Calculated properties

## reaction of H₃O⁺(aq) with the SiO₂ model cluster Si(OSiH₃)(OH)F-OSiH₃ that hydrolyzes the Si–O bond, 3 additional explicit water molecules, 1 M etchant, associative mechanism
r2SCAN-D4/SMD//B3LYP-D4 results
remark: this method missed its lab check; probably too high, as the hydronium must stay beside the bond
overall free-energy barrier ΔG‡ (25 °C, largest climb from the reactants or any earlier minimum): 77.5 kJ/mol
log10 k (Eyring, per bond, k in s⁻¹, 25 °C, 1 M etchant): -0.8

## low-density amorphous structure of InGaZnO₄ at 5.53 grams per cubic centimetre, In atom (neighbours O at 2.09, 2.17, 2.20, 2.23 and 2.56 Å; nearest metal Ga at 2.95 Å; 1.97 Å from the defect) at an O vacancy (charge +1; the missing O was bonded to 2 In and 1 Ga; nearest metals In at 2.0 Å, Ga at 2.0 Å, In at 2.7 Å, Ga at 2.9 Å and Zn at 3.3 Å)
DFT-r2SCAN results
remark: a learned potential made the glass; this form is never the stable one in HSE06
integrated s spin density within the atom's PAW sphere: 0.049 electrons
spin-up minus spin-down p occupancy of the atom's PAW sphere: 0.057 electrons
d-orbital spin population in the atom's PAW sphere: 0.014 electrons

## AlN (aluminum nitride) [P6₃mc, #186], threading screw dislocation (TSD), Burgers vector [0001], line along [0001], core structure: double 6 ring, with bonds between like atoms, dipole array with cores 19 Å apart
DFT-r2SCAN results
remark: not checked against measurements
minimum Al-N bond length in the core: 1.81 Å
maximum Al–N bond length at the dislocation core: 2.09 Å
Al-Al bond length at the dislocation core: 2.30 Å
N-N bond length at the dislocation core: 1.56 Å

## amorphous indium gallium zinc oxide with an atomic ratio of In:Ga:Zn = 5:1:3, O atom (neighbours Ga at 1.85 Å (which has 4 O), In at 2.06 Å (4 O), In at 2.14 Å (5 O); 2.52 Å from the defect) at an O vacancy (charge 0; the missing O was bonded to 4 In; nearest metals In at 1.8 Å, In at 2.2 Å, In at 2.3 Å, In at 2.5 Å and In at 3.7 Å)
DFT-r2SCAN results
remark: not checked against measurements; a learned potential made the glass; with the core hole its sign may differ
initial-state O 1s core-level binding energy shift relative to the O average in the defect-free film: 0.29 eV
initial-state contribution to the O 1s binding energy shift, referenced to the same atom with no defect present: 0.42 eV

## an isolated pair of neutral Li and Se atoms, lowest electronic state found, head-on collision, by centre-of-mass energy
scalar-relativistic LDA results
remark: not checked against measurements
r_min at 1000 eV: 0.2791 Å
r_min at 3000 eV: 0.1655 Å

## gas-phase dissociative electron attachment e⁻ + GaMe2(NC4H8) → GaMe2 + NC4H8⁻, ligand: pyrrolidino
B2GP-PLYP-D3(BJ)//ωB97X-D3(BJ) results
remark: not checked against measurements
minimum energy thermochemically required for the reaction at 0 K: 2.92 eV

## gaseous SiH(SH), name: hydrido(sulfanyl)silicon
ωB97X-D3(BJ) results
q_Hirshfeld(Si): 0.15 e
charge from Hirshfeld population analysis on the lone H bound to the central Si: -0.10 e
sum of Hirshfeld atomic charges over the SH fragment: -0.06 e

## C₂H₄ adlayer on the Rh(111) surface, surface cell area 1.01 nm²
optB88-vdW//rev-vdW-DF2 results
remark: a forced packing, past saturation
average adsorption energy per adsorbate at a coverage of 7.0 nm⁻² (negative if bound): -0.73 eV
average adsorption energy per adsorbate at a coverage of 7.9 nm⁻² (negative if bound): -0.19 eV

## reaction Ru(PhEt)(chd)* → Ru(cyclo[C(CHCH3)CHCHCHCHCH])(chd)* + H* on Ru(0001), PhEt: ethylbenzene, chd: 1,3-cyclohexadiene
harmonic transition-state theory on RPBE//rev-vdW-DF2 results
remark: the reactant is unbound in this method, so this means little
log10 k_fwd (s⁻¹) at 200 °C: 9.6
log10 k_fwd (s⁻¹) at 300 °C: 10.3
log10 k_fwd (s⁻¹) at 400 °C: 10.7

## β-Si₃N₄(0001) with surface group densities of 6.0 nm⁻² for NH₂ and 6.0 nm⁻² for NH, etch step (*N)2(*NH)GeF + HF(g) → (*N)2GeF2···*NH2 (HF adding across the Ge-N back bond (to *NH); Ge in place of the reacting Si atom), 1.50 nm² surface cell
r2SCAN+rVV10 results
outward dipole moment of the cell with the products adsorbed, relative to the unreacted surface: -0.16 e Å

## 4H-SiC [P63mc], S on C's site next to interstitial H, 4H polytype, charge +1, Cs symmetry, local vibrational mode: the 2nd highest of 3
HSE06 at r2SCAN's lattice results
harmonic vibrational wavenumber: 1444 cm^-1

## Co substituting for Si at the Σ5 (310)[001] symmetric tilt grain boundary in fluorite CoSi2, number of solute atoms per unit GB area = 1.12 nm⁻²
PBEsol + Landauer transport results
remark: the same calculation in r2SCAN missed its lab check on pure metals' clean boundaries; a lower structure may exist; may not be converged
segregation-induced change in GB specific resistance: 0.030 fΩ m²
areal resistance: 2.25 fΩ m²
R̄: 64.6 %
Landauer conductance per unit cross-sectional area: 0.2864 ×10¹⁵ S/m²

## gas-phase reaction Ru(iPr-fmd)3 → Ru(iPr-fmd)2 + iPr-fmd, iPr-fmd: N,N'-diisopropylformamidinato
a collision-limit estimate on r2SCAN-D4//PBE0-D3(BJ) results
remark: not checked against measurements
log10 of an upper bound on the high-pressure rate constant in s⁻¹ at 200 °C: -8.4
log10 of an upper bound on the high-pressure rate constant in s⁻¹ at 300 °C: -3.1
log10 of an upper bound on the high-pressure rate constant in s⁻¹ at 400 °C: 0.7

## hydroxylated monoclinic ZrO2(001), with 7.5 bridging OH per nm², reaction O-H* + AlMe2Cl → O-AlMeCl* + CH4 (first ligand exchange), 1.07 nm² cell
r2SCAN+rVV10 results
remark: this method missed its lab check on barriers
activation energy with respect to the adsorbed reactant: 0.70 eV
TS energy vs. separated reactants: -1.52 eV
reverse activation barrier measured from the adsorbed final state: 0.97 eV

## amorphous In-Zn oxide (In:Zn = 1:3), Zn atom (bonded to 4 O; 2.95 Å from the defect) at interstitial H (charge -1; as a hydroxyl; nearest metals Zn at 2.6 Å, In at 2.7 Å, In at 2.8 Å, Zn at 2.9 Å and Zn at 2.9 Å)
DFT-r2SCAN results
remark: not checked against measurements; a learned potential made the glass; it may ionize in a larger cell; metals trap two of the electrons, and in HSE06 such forms are almost never as stable as charge +1; without the cell's charged background, about 0.2 eV higher per unit of positive charge; with the core hole its sign may differ
initial-state Zn 1s core-level binding energy shift relative to the Zn average in the defect-free film: 0.33 eV
initial-state contribution to the Zn 1s binding energy shift, referenced to the same atom with no defect present: 0.08 eV

## α-GeTe, Cᵢ
DD-RSH-CAM results
nearest-neighbor C-Ge distance (charge state -2): 2.02 Å

## elementary step CNH* → NH* + C* on Mo₅Si₃(110) with Si termination
optB88-vdW//rev-vdW-DF2 results
remark: not checked against measurements
reaction energy with each species adsorbed separately: -0.58 eV

## GaN:Sc (layered hexagonal, planarity enforced, 16.7% of cation sites, adjacent (0001) planes filled sequentially), Ga₄₀Sc₈N₄₈ cell at its equilibrium lattice parameters
HSE06 on r2SCAN+rVV10 geometries results
remark: this method missed its lab check
calculated VBM–CBM gap (counting any defect levels): 2.50 eV

## dissociation of adsorbed SiHN(C(CH₃)(NCH(CH₃)₂))(CH(CH₃)₂) into adsorbed iPr-amd and adsorbed SiH on Co/Si-terminated CoSi(100), iPr-amd: N,N'-diisopropylacetamidinate
RPBE//rev-vdW-DF2 results
remark: not checked against measurements
reaction energy with each species adsorbed separately: -0.41 eV

## amorphous oxide of In and Zn in the atomic ratio 5:1, Zn atom (bonded to 4 O at 1.87 to 2.08 Å), undefected host, quenched structure no. 2
DFT-r2SCAN results
remark: such values missed their lab check; a learned potential made the glass; the sign means little, as η is near 1
zinc-67 quadrupolar coupling C_Q: -23.6 MHz
ηQ: 1

## Ge DB with Ge_2O backbonding near the Al₂O₃/Ge(001) interface, 0.3 Å into the Ge from interface 2, the lower (001) face of Ge against Al2O3, total charge 0, reaction: Ge• + H2 → Ge-H + H
DFT-r2SCAN results
remark: one path at one site in one model; the released atom ends up bonded, not free; an end point may not be fully relaxed; more than one step, with one saddle converged; not checked against measurements
energy of the transition state relative to the final state: 0.64 eV

## amorphous indium gallium zinc oxide with an atomic ratio of In:Ga:Zn = 4:2:3, O atom (bonded to 1 Ga and 2 Zn; to 1 In, 1 Ga and 1 Zn without the defect; 2.73 Å from the defect) at an O vacancy (charge +2; the missing O was bonded to 2 In, 1 Ga and 1 Zn; nearest metals Zn at 2.0 Å, In at 2.2 Å, Ga at 2.3 Å, In at 2.6 Å and Zn at 3.1 Å)
LAK on r2SCAN geometries results
remark: such values missed their lab check; a learned potential made the glass
¹⁷O quadrupolar coupling constant C_Q: 4.33 MHz

## Re [P6₃/mmc, #194], Ta_{Re}
DFT-r2SCAN results
remark: not checked against measurements
Ta defect formation energy (reference: elemental bulk Ta): 0.48 eV

## decomposition of adsorbed SiIOCH(CH₂N(CH₃)₂)(CH₃) to adsorbed SiOCH(CH₂N(CH₃)₂)(CH₃) and adsorbed I over the Ni/Si-terminated (111) surface of NiSi
harmonic transition-state theory on optB88-vdW//rev-vdW-DF2 results
remark: the same calculation in rev-vdW-DF2 missed its lab check on barriers
log10 k_fwd (s⁻¹) at 200 °C: 11.9
log10 k_fwd (s⁻¹) at 300 °C: 12.0
log10 k_fwd (s⁻¹) at 400 °C: 12.1
log10 of the backward rate constant in site⁻¹ s⁻¹ at 300 °C and unit coverages: 3.4